{"formula": "Fm-3m Pt(111) on Pmn21 AgCd2GaS4(100)", "xc": "r2SCAN+rVV10", "remark": "this method failed a lab check: work of separation", "work of separation [J/m²]": 1.44}
{"formula": "I4/mmm OsAl2(001) on Fm-3m BaS(100), fit 2", "xc": "r2SCAN+rVV10", "work of separation [J/m²]": 0.824, "shortest distance across [Å]": 2.48, "interface dipole [eV]": 1.09}
{"formula": "monoclinic ZrO2(111)/tetragonal Rb2HgO2(001) stack", "xc": "r2SCAN+rVV10 with HSE06 band edges", "valence offset (film less substrate) [eV]": -3.67, "conduction offset (film less substrate) [eV]": -1.86}
{"formula": "orthorhombic Te2SO7(110)/hexagonal SrAgP(10-12)", "xc": "r2SCAN+rVV10", "work of separation [J/m²]": 1.37, "shortest distance across [Å]": 1.68, "interface dipole [eV]": 1.44}
{"formula": "cubic HgF2(100)/cubic Si(100) stack, lattice match 3", "xc": "r2SCAN+rVV10 with HSE06 band edges", "valence offset (film less substrate) [eV]": -2.42, "conduction offset (film less substrate) [eV]": -1.05}
{"formula": "I-4 InPS4(100) on F-43m InAs(100)", "xc": "r2SCAN+rVV10", "shortest distance across [Å]": 2.24, "interface dipole [eV]": -0.152}
{"formula": "β-Al0.25In0.5Ga1.25O3/β-Al0.5In0.25Ga1.25O3 interface on β-Al0.5In0.25Ga1.25O3(010)", "xc": "a dielectric-dependent hybrid + spin-orbit coupling", "remark": "this method failed a lab check: barrier for holes", "hole barrier from the first layer into the second [eV]": 0.0449}
{"formula": "cubic NaBr(100)/orthorhombic SrSi6N8(100)", "xc": "r2SCAN+rVV10", "work of separation [J/m²]": 0.582, "shortest distance across [Å]": 2.27, "interface dipole [eV]": -1.06}
{"formula": "orthorhombic RbO(011)/tetragonal ScVO4(101)", "xc": "r2SCAN+rVV10", "work of separation [J/m²]": 0.898, "shortest distance across [Å]": 2.01, "interface dipole [eV]": -2.32}
{"formula": "tetragonal Rb2HgO2(001)/cubic NaBr(100) stack", "xc": "r2SCAN+rVV10 with HSE06 band edges", "valence offset (film less substrate) [eV]": 1.39, "conduction offset (film less substrate) [eV]": -0.554}
{"formula": "cubic BAs(110)/cubic Ca3BiN(100) stack, lattice match 2", "xc": "r2SCAN+rVV10 with HSE06 band edges", "valence offset (film less substrate) [eV]": -0.991, "conduction offset (film less substrate) [eV]": 0.0554}
{"formula": "orthorhombic NiFe2O4(100) [spinel (110)]/cubic Ge(110)", "xc": "r2SCAN+rVV10", "work of separation [J/m²]": 1.69, "shortest distance across [Å]": 1.88, "interface dipole [eV]": 0.468}
{"formula": "Rh in contact with a-Al2O3", "xc": "r2SCAN", "remark": "a learned potential made the glass; this method failed a lab check: effective work function on HfO₂", "effective work function [eV]": 4.89}
{"formula": "amorphous P0.8La0.2O2.3 on GaN", "xc": "dielectric-dependent PBE0", "remark": "a learned potential made the glass", "calculated insulator gap [eV]": 9.03}
{"formula": "Pb deposited on ZnS(001)", "xc": "r2SCAN with HSE06 band edges", "remark": "this method failed a lab check: a barrier's change between two contacts on one III–V crystal; this method failed a lab check: a barrier's change between two nitrides or other such compounds on Si or Ge", "electron barrier [eV]": 1.54, "hole barrier [eV]": 1.82}
{"formula": "orthorhombic Cu2CdGeS4(110)/hexagonal ZnO(10-10) stack", "xc": "r2SCAN+rVV10 with HSE06 band edges", "valence offset (film less substrate) [eV]": 1.27, "conduction offset (film less substrate) [eV]": 0.444}